hybrid DFT (HSE06) predicts that C on Al's site next to Zn on Al's site in α-Al2O3 (R-3c) (charge -1, spin 1/2, about C1 symmetry, nucleus: Zn with 6 O at 1.92 to 2.20 Å, part of the defect, 2.84 Å from the atom with the most spin) has a ⁶⁷Zn quadrupolar coupling constant C_Q of 17.6 MHz, an asymmetry parameter of the electric-field-gradient (EFG) tensor of 0.67 and a spin-up minus spin-down electron count in the atom's Voronoi cell of 0.001 electrons.
PBEsol on HSE06 geometries gives N_{O}–In_{Zn} in wurtzite ZnO (charge +1, spin 1/2, about C1 symmetry, nucleus: Zn with 3 O at 1.96 to 1.99 Å and 1 N at 1.98 Å, 1.98 Å from the atom with the most spin) a ⁶⁷Zn quadrupolar coupling constant C_Q of 10.1 MHz and a spin-up minus spin-down electron count in the atom's Voronoi cell of 0.024 electrons.
r2SCAN on HSE06 geometries gives Zn_{In}–Si_{In} in bixbyite In2O3 (charge +1, spin 1/2, on the In site with 6 O at a mean 2.19 Å and the In site with 6 O at a mean 2.19 Å, about C1 symmetry, nucleus: Zn with 5 O at 2.03 to 2.21 Å, part of the defect, 4.54 Å from the atom with the most spin) (remark: a lower, rearranged state exists) a ⁶⁷Zn quadrupolar coupling constant C_Q of -15.8 MHz and a spin-up minus spin-down electron count in the atom's Voronoi cell of 0.000 electrons.